DFT results

When a recoiling B atom in BN (hexagonal BN structure, bonded to 3 N, 192-atom cell at 0 K, at r2SCAN+rVV10's lattice, kicked along [0.37 -1 0.63 0.62], 58° from pointing at a bonded neighbour, on a line that passes 0.6 Å from the N atom 4.1 Å ahead, one trajectory after a recoil of 39.1 eV) is calculated with r²SCAN molecular dynamics, the PKA kinetic energy at t = 257.9 fs is 0.08 eV.